{"compound": "InGa₂As₂Bi", "space_group": "P3m1, No. 156", "system": "on the lattice of InGa2As2Sb", "method": "WC", "density of states within about 0.2 eV of the Fermi energy [states/eV per atom]": 0.159}
{"compound": "NaSrHg2", "space_group": "Fm-3m", "method": "WC", "density of states within about 0.2 eV of the Fermi energy [states/eV per atom]": 0.854, "Fermi velocity averaged over the Fermi surface [10⁵ m/s]": 5.499}
{"compound": "ZrVP2Cl2", "system": "sheet", "method": "DFT (LDA)", "density of states within about 0.2 eV of the Fermi energy [states/eV per atom]": 0.735, "spin polarisation of the electronic states near the Fermi level [%]": 56.09, "max. atomic spin moment ms [μ_B]": 0.679}
{"compound": "Ta", "space_group": "Im-3m, No. 229", "method": "DFT (LDA)", "density of states within about 0.2 eV of the Fermi energy [states/eV per atom]": 1.275, "Fermi velocity averaged over the Fermi surface [10⁵ m/s]": 6.356}
{"compound": "Ti₅Al₂C₃ MAX phase", "system": "-1.5% biaxial strain in the (0001) plane", "method": "DFT-r2SCAN", "density of states within about 0.2 eV of the Fermi energy [states/eV per atom]": 0.300, "strain energy Es [meV per atom]": 7.848, "average in-plane stress (tensile positive) [GPa]": -6.328}
{"compound": "Mn2ZnTe3", "space_group": "P-3m1", "system": "-1% uniaxial strain along [0001]", "method": "DFT (LDA)", "density of states within about 0.2 eV of the Fermi energy [states/eV per atom]": 0.696, "spin polarisation of the electronic states near the Fermi level [%]": -33.75, "max. atomic spin moment ms [μ_B]": 3.405, "strain energy Es [meV per atom]": 0.395, "stress along the uniaxial loading direction (positive for tension) [GPa]": -0.596}
{"compound": "PtPb₄", "space_group": "P4/nbm, No. 125", "system": "at 6 GPa", "method": "DFT-PBE", "remark": "doubtful: the k-mesh, or the interpolation on it, may be too coarse", "density of states within about 0.2 eV of the Fermi energy [states/eV per atom]": 0.464}
{"compound": "Ag₅Sb", "space_group": "R32, No. 155", "method": "DFT-PBEsol", "density of states within about 0.2 eV of the Fermi energy [states/eV per atom]": 0.304}
{"compound": "Cd₅Sn", "space_group": "R32, No. 155", "method": "DFT-PBE", "remark": "doubtful: the k-mesh, or the interpolation on it, may be too coarse", "density of states within about 0.2 eV of the Fermi energy [states/eV per atom]": 0.432}
{"compound": "ZnPbS₂", "space_group": "P4mm, No. 99", "method": "LDA (VWN)", "remark": "doubtful", "density of states within about 0.2 eV of the Fermi energy [states/eV per atom]": 0.163}
{"compound": "HfTiV₂Si₄", "space_group": "Pm, No. 6", "method": "DFT-PBE", "density of states within about 0.2 eV of the Fermi energy [states/eV per atom]": 0.630}
{"compound": "In₂TeN", "space_group": "R-3m, No. 166", "method": "DFT-r2SCAN", "density of states within about 0.2 eV of the Fermi energy [states/eV per atom]": 0.326, "Fermi velocity averaged over the Fermi surface [10⁵ m/s]": 8.032}
{"compound": "Ni₃Ag₂CuSn₂", "space_group": "Pmm2, No. 25", "system": "+1% biaxial strain in the (001) plane", "method": "DFT-r2SCAN", "density of states within about 0.2 eV of the Fermi energy [states/eV per atom]": 0.489, "strain energy Es [meV per atom]": 0.518, "average in-plane stress (tensile positive) [GPa]": 0.577}
{"compound": "GeSiCSn", "space_group": "Pm, No. 6", "system": "-1.5% biaxial strain in the (010) plane", "method": "DFT-PBEsol", "density of states within about 0.2 eV of the Fermi energy [states/eV per atom]": 0.322, "strain energy Es [meV per atom]": 3.619, "average in-plane stress (tensile positive) [GPa]": -2.082}
{"compound": "Nb₄CN₃", "space_group": "Cmmm, No. 65", "method": "LAK", "density of states within about 0.2 eV of the Fermi energy [states/eV per atom]": 0.363}
{"compound": "B2 TiCo", "space_group": "Pm-3m", "system": "-2.25% uniaxial strain along [111], other dimensions held", "method": "AM05", "density of states within about 0.2 eV of the Fermi energy [states/eV per atom]": 1.286, "Fermi velocity averaged over the Fermi surface [10⁵ m/s]": 3.299, "spin polarisation of the electronic states near the Fermi level [%]": -1.97, "max. atomic spin moment ms [μ_B]": 0.296}
{"compound": "Sc₂TlP₃", "space_group": "P-6m2, No. 187", "method": "MS2", "density of states within about 0.2 eV of the Fermi energy [states/eV per atom]": 0.274}
{"compound": "TaNbP₂", "space_group": "P4/mmm, No. 123", "method": "DFT-PBEsol", "remark": "doubtful", "density of states within about 0.2 eV of the Fermi energy [states/eV per atom]": 0.705, "Fermi velocity averaged over the Fermi surface [10⁵ m/s]": 6.180}
{"compound": "CoPtB₂", "space_group": "Amm2, No. 38", "system": "on the lattice of CoNiB2", "method": "DFT-PBE", "density of states within about 0.2 eV of the Fermi energy [states/eV per atom]": 0.358, "Fermi velocity averaged over the Fermi surface [10⁵ m/s]": 4.833}
{"compound": "Sr₂HfTaO₆", "space_group": "I4/m, No. 87", "method": "optB88-vdW", "density of states within about 0.2 eV of the Fermi energy [states/eV per atom]": 0.218}
{"compound": "WMoN", "space_group": "P2/m, No. 10", "method": "RPBE", "density of states within about 0.2 eV of the Fermi energy [states/eV per atom]": 0.571}
{"compound": "Co₂As", "space_group": "P4/nmm, No. 129", "system": "on the lattice of Cu2As", "method": "DFT-r2SCAN", "density of states within about 0.2 eV of the Fermi energy [states/eV per atom]": 0.660, "spin polarisation of the electronic states near the Fermi level [%]": -45.38, "max. atomic spin moment ms [μ_B]": 1.974}
{"compound": "rhombohedral Sb", "system": "at 2 GPa", "method": "r2SCAN+SOC", "remark": "doubtful", "density of states within about 0.2 eV of the Fermi energy [states/eV per atom]": 0.091}
{"compound": "BaSrTiRuO₆", "space_group": "P4mm, No. 99", "system": "-2.25% biaxial strain in the (110) plane", "method": "vdW-DF2", "density of states within about 0.2 eV of the Fermi energy [states/eV per atom]": 0.384}
{"compound": "RuCuAl₂", "space_group": "Cmme, No. 67", "method": "DFT-r2SCAN", "density of states within about 0.2 eV of the Fermi energy [states/eV per atom]": 0.458}
{"compound": "MoV₄N₅", "space_group": "R-3m, No. 166", "system": "at 8 GPa", "method": "DFT-PBE", "density of states within about 0.2 eV of the Fermi energy [states/eV per atom]": 0.786}
{"compound": "Mo₃Co₃Ge₂Si", "space_group": "P-6, No. 174", "method": "DFT-PBE", "density of states within about 0.2 eV of the Fermi energy [states/eV per atom]": 1.274}
{"compound": "TaWSe4", "space_group": "P-6m2", "system": "+1% uniaxial strain along [11-20]", "method": "PBE+D3(BJ)", "density of states within about 0.2 eV of the Fermi energy [states/eV per atom]": 0.435, "strain energy Es [meV per atom]": 0.958, "stress along the uniaxial loading direction (positive for tension) [GPa]": 1.564}
{"compound": "Hg₃SeTe₂", "space_group": "P-3m1, No. 164", "method": "DFT-PBEsol", "density of states within about 0.2 eV of the Fermi energy [states/eV per atom]": 0.508}
{"compound": "Pt6GeSi2", "space_group": "P31m", "system": "at 6 GPa", "method": "MS2", "density of states within about 0.2 eV of the Fermi energy [states/eV per atom]": 0.173}
{"compound": "FeCoSi₄", "space_group": "R-3m, No. 166", "system": "+2.4% biaxial strain in the (0001) plane, other dimensions held", "method": "DFT-PBEsol", "density of states within about 0.2 eV of the Fermi energy [states/eV per atom]": 0.615, "average in-plane stress (tensile positive) [GPa]": 9.190}
{"compound": "AgIn₂Sn₂", "space_group": "I4/mmm, No. 139", "system": "+2% uniaxial strain along [110]", "method": "DFT (LDA)", "density of states within about 0.2 eV of the Fermi energy [states/eV per atom]": 0.411}